| formula | symmetry | system | method | remark | result |
|---|---|---|---|---|---|
| gaseous YCl2 | - | name: yttrium dichloride | binary-encounter-Bethe (BEB) theory on G0W0 levels//ωB97X-D3(BJ) | not checked against measurements | electron-impact total ionization cross section (TICS) at 50 eV 12.1 Å²; electron-impact total ionization cross section (TICS) at 70 eV 12.2 Å²; electron-impact total ionization cross section (TICS) at 100 eV 11.5 Å²; electron-impact total ionization cross section (TICS) at 200 eV 8.68 Å²; electron-impact total ionization cross section (TICS) at 500 eV 4.91 Å²; electron-impact total ionization cross section (TICS) at 1000 eV 2.93 Å² |
| oxygen vacancy (V_O) close to the interface between amorphous La2O3 and amorphous HfO2 | - | 4.1 Å into the amorphous HfO2 from interface 2, at a site bonded to 3 Hf | HSE06 | one site in one model; a metastable level; the glass itself may hold the carrier; this method missed its lab check; includes rebonding | Franck–Condon (vertical) transition level from charge -1 to -2, above Ev of a-La2O3 4.92 eV; reorganisation energy released in charge state -2 after vertical charge transition from -1 0.75 eV; Franck–Condon (vertical) transition level from charge -2 to -1, above Ev of a-La2O3 3.31 eV; reorganisation energy released in charge state -1 after vertical charge transition from -2 0.86 eV; mass-weighted atomic displacement on charge capture or emission, ΔQ (-1/-2) 8.7 amu^½ Å |
| ScF3(100) (5-fold-coordinated site) | - | reaction Sc* + F* + NH3(g) → Sc(NH2)* + HF(g) at a top Sc atom (originally bonded to 5 F), 1.62 nm² cell | RPBE//r2SCAN+rVV10 | not checked against measurements; includes a rearrangement of the surface | reaction energy of the ligand's uptake 1.21 eV |
| a-InGaZnO (In:Ga:Zn = 3:2:1) | - | O atom (neighbours Ga at 1.83 Å (which has 4 O), In at 2.08 Å (5 O), In at 2.23 Å (6 O); 2.41 Å from the defect) at an O vacancy holding one H (charge -1; as H on metal; the missing O was bonded to 2 In and 2 Ga; nearest metals Ga at 1.7 Å, Ga at 1.9 Å, In at 2.9 Å, In at 3.4 Å and In at 3.4 Å) | r2SCAN | such values missed their lab check; a learned potential made the glass; it may ionize in a larger cell; metals trap two of the electrons, and in HSE06 such forms are almost never as stable as charge +1; includes a lasting rearrangement of the glass | nuclear quadrupole coupling constant C_Q of ¹⁷O 5.59 MHz; η (EFG) 0.33 |
| reaction ScCp3* → ScCp2* + (Cp)* on Al/Sc-terminated Al3Sc(111) precovered with 6.9 H per nm² | - | 2.03 nm² cell | harmonic transition-state theory on rev-vdW-DF2 | this method missed its lab check on clean surfaces' barriers; the surface itself rearranges; the search may have missed a lower arrangement of the layer; only an estimate, as no saddle converged; may be too fast, as any rise to the separated fragments isn't counted | decadic logarithm of the forward rate coefficient in s⁻¹ at 200 °C 10.4; decadic logarithm of the forward rate coefficient in s⁻¹ at 300 °C 10.7; decadic logarithm of the forward rate coefficient in s⁻¹ at 400 °C 11.0 |
| tetragonal SrTiO3 | - | platinum-for-titanium substitution, charge +1, spin 1/2, about C1 symmetry, nucleus: O with 1 Pt at 1.95 Å, 1 Ti at 2.01 Å and 2 Sr at 2.65 to 2.69 Å, 1.95 Å from the atom with the most spin | HSE06 | some of the distortion may be the host's own | isotropic ¹⁷O HFCC -6.04 MHz; ¹⁷O anisotropic HFCC A_aniso (A∥ = A_iso + 2A_aniso) -15.0 MHz; nuclear quadrupole coupling constant of ¹⁷O -6.96 MHz; quadrupole asymmetry parameter 0.39; N↑ − N↓ in the atom's Voronoi cell 0.089 electrons; s-orbital spin population in the atom's PAW sphere 0.001 electrons |
| amorphous HfO2 surface with F at an areal density of 6.7 atoms/nm² | - | N atom (bonded to 3 Si, and to Hf of the surface) of intact adsorbed trisilylamine, coverage 0.84 per nm² | PBEsol ΔSCF on r2SCAN+rVV10 geometries | its lab check passed, but had no case like this; one small patch, and a learned potential made the glass; the surface is metastable, as it has a lower form | N 1s BE (vs. E_vac of the adsorbate-free surface, one-point calibration to experiment) 404.54 eV |
| otherwise adsorbate-free Ge(001)-(2×1) | - | reaction Al(CH3)2* → AlCH3* + CH3* (decomposition of an adsorbed fragment; the group's CH3 moves to a surface Ge atom that is three or more bonds from its site, and its Al atom bonds to a surface Ge atom that is two bonds from its site) at the two atoms of one dimer (Ge-Al(CH3)2 and Ge-CH3), 2.56 nm² cell | HSE06-D3(BJ)//r2SCAN+rVV10 | r2SCAN+rVV10 missed its lab check on barriers; a state with two lone dangling bonds may have a lower, spin-polarized form | activation energy barrier (Ea) 0.61 eV; energy barrier of the reverse step 0.67 eV |
| B-Ta2O5 | - | platinum-for-tantalum substitution | r2SCAN with HSE06 band edges | spin-orbit coupling matters here, and is left out; less sure for a partly filled d or f shell; an unsure finite-size correction; the host's gap is unsure | (3-/5-) CTL above the VBM 4.30 eV; (3-/5-) CTL below the CBM 0.44 eV |
| theta-Al2O3 | - | defect pair of an aluminum-site vacancy and a gallium-for-aluminum substitution, charge -2, spin 1/2, on the Al site with 4 O at a mean 1.77 Å and the Al site with 4 O at a mean 1.77 Å, about C1 symmetry, nucleus: O with 4 Al at 1.80 to 2.04 Å, 2.6 Å from the atom with the most spin | r2SCAN on HSE06 geometries | in a test radical the isotropic part was over 25% off the all-electron value | isotropic ¹⁷O HFCC -8.98 MHz; ¹⁷O anisotropic HFCC A_aniso (A∥ = A_iso + 2A_aniso) -7.01 MHz |
| Si vacancy near the Al2O3/Si(001) interface | - | 0.4 Å into the Si from interface 2, the lower (001) face of Si against Al2O3, at a site bonded to 2 O + 2 Si | r2SCAN | one site in one model; one charge is only metastable; includes a wider rearrangement of the stack; the carrier is trapped on other atoms nearby; its rebonding leaves an atom further out short of a bond; not converged with the cell's size; the same calculation in HSE06 missed its lab check | thermodynamic charge-state transition energy (+1/0) from the top of the silicon valence band -0.46 eV |
| a-InGaZnO (In:Ga:Zn = 2:3:1) | - | O atom (of a hydroxyl; neighbours In at 2.14 Å (which has 5 O), In at 2.37 Å (6 O), In at 2.43 Å (5 O); H at 0.986 Å; 0.99 Å from the defect) at interstitial H (charge +1; as a hydroxyl; nearest metals In at 2.5 Å, In at 2.6 Å, In at 2.8 Å, In at 2.9 Å and Ga at 3.1 Å) | LAK on r2SCAN geometries | such values missed their lab check; a learned potential made the glass | nuclear quadrupole coupling constant C_Q of ¹⁷O -5.17 MHz; η (EFG) 0.36 |
| grain-boundary diffusion of Cu along the Σ11 (113)[1-10] symmetric tilt boundary of fcc Al | - | - | RPBE | the same calculation in r2SCAN missed its lab check | activation energy for diffusion along [1-10] (including any defect formation energy) 0.91 eV; activation energy for diffusion along [33-2] (including any defect formation energy) 1.10 eV; activation energy difference relative to bulk diffusion, along the easiest direction -0.23 eV; Qgb − Qv + E_seg (minimum over directions, E_seg < 0 for segregation) -0.29 eV |
| MgO | #225 | vanadium-for-magnesium substitution, charge +2, spin 1/2, about D4h symmetry, nucleus: O with 1 V at 1.99 Å and 5 Mg at 2.13 to 2.27 Å, 1.99 Å from the atom with the most spin, mean of 4 alike | HSE06 | - | isotropic ¹⁷O HFCC 0.23 MHz; ¹⁷O anisotropic HFCC A_aniso (A∥ = A_iso + 2A_aniso) -5.23 MHz; nuclear quadrupole coupling constant of ¹⁷O -2.16 MHz; quadrupole asymmetry parameter 0.57; N↑ − N↓ in the atom's Voronoi cell 0.021 electrons; p-orbital spin population in the atom's PAW sphere 0.010 electrons |
| a-InGaZnO (In:Ga:Zn = 1:2:1) | - | O atom (bonded to 3 Ga at 1.86 to 1.89 Å), defect-free, quenched sample 5 | HSE06 on r2SCAN geometries | such values missed their lab check; a learned potential made the glass | nuclear quadrupole coupling constant C_Q of ¹⁷O 5.87 MHz |
| 4H-SiC | - | defect pair of a magnesium-for-silicon substitution and a fluorine-for-carbon substitution, 4H polytype, charge 0, spin 1/2, on the hexagonal site of C and the quasi-cubic site of Si, about C1 symmetry, nucleus: Mg with 1 F at 2.06 Å and 3 C at 2.06 to 2.07 Å, part of the defect, 3.26 Å from the atom with the most spin | HSE06 | this charge is never the stable one; the isotropic part lacks core polarization | smallest-magnitude principal value of the ²⁵Mg hyperfine tensor -0.42 MHz; magnesium-25 hyperfine interaction along the principal axis of second-strongest coupling -0.60 MHz; largest-magnitude ²⁵Mg A-tensor eigenvalue -2.28 MHz |
| an intermediate of the gas-phase ligand exchange Sn(C2H5)Cl + Zn(C2H5)2 → Sn(C2H5)2 + Zn(C2H5)Cl | - | singlet, with both the old and the new bonds, off the path | ωB97M-V//ωB97X-D3(BJ) | not checked against measurements | H − H(separated reactants) at 298 K -61.7 kJ mol⁻¹ |
| B1 PbSe | - | interstitial titanium atom | HSE06 | this charge state isn't settled | shortest Ti–Se bond length, q = +4 2.41 Å; shortest Ti–Se bond length, q = +3 2.51 Å; shortest Ti–Se bond length, q = +2 2.64 Å |
| gas-phase dissociative ionization e⁻ + CrO2(NEtMe)2 → CrO(NEtMe)2⁺ + O + 2 e⁻ | - | - | B2GP-PLYP-D3(BJ)//ωB97X-D3(BJ) | not checked against measurements; the double hybrid and the other functionals disagree | thermochemical threshold Eth(0 K) 14.36 eV |
| diamond (C) | - | defect pair of oxygen on a lattice site and nitrogen on a lattice site, charge 0, spin 1/2, about Cs symmetry, nucleus: C with 4 C at 1.49 to 1.55 Å, 1.49 Å from the atom with the most spin | HSE06 | - | ¹³C Fermi contact term a -23.3 MHz; anisotropic ¹³C HFC A_aniso (A∥ = A_iso + 2A_aniso) 0.88 MHz; N↑ − N↓ in the atom's Voronoi cell -0.007 electrons; s-orbital spin population in the atom's PAW sphere -0.004 electrons; p-orbital spin population in the atom's PAW sphere -0.018 electrons |
| Al(N(CH3)2)2(MeCp) adsorbed on Al-terminated D023-ZrAl3(110) | - | - | rev-vdW-DF2 | - | ΔZPE_ads 0.07 eV; Bader net charge Q_ads -1.12 e; work function change upon adsorption at one adsorbate per 2.45 nm² -0.54 eV; highest harmonic vibrational frequency of the adsorbate 3156 cm⁻¹ |
| amorphous Ga2O3 | - | O atom (bonded to 3 Ga; 3.94 Å from the defect) at interstitial H (charge -1; as H on metal; nearest metals Ga at 1.6 Å, Ga at 1.8 Å, Ga at 2.8 Å, Ga at 2.9 Å and Ga at 3.0 Å) | r2SCAN | not checked against measurements; a learned potential made the glass; usually not the lowest form at this charge; without the cell's charged background, about 0.2 eV higher per unit of positive charge; with the core hole its sign may differ | O 1s BE shift (initial state only) vs. mean O BE of the defect-free film -0.14 eV; O 1s BE shift (initial state only, same atom, defective minus pristine) -0.06 eV |
| SiCl2 on the Mo/Si-terminated (110) surface of tetragonal MoSi2 | - | - | rev-vdW-DF2 | - | shortest interfacial Cl–Mo bond, adsorbate Cl to surface Mo 2.65 Å; shortest Si(adsorbate)–Si(surface) bond length 2.28 Å; shortest interfacial Si–Mo bond, adsorbate Si to surface Mo 2.93 Å; longest chlorine-silicon bond length in the adsorbate 2.22 Å |
| adsorbate-free GaP(110) | - | etch step *GaF + HF(g) → *GaF-F + H (on 1 P) (HF splitting its H-F bond; once the site has reacted with 1 HF), 1.25 nm² cell | ωB97M-V//r2SCAN+rVV10 | not checked against measurements | adsorption energy before reaction (negative if bound) -1.00 eV |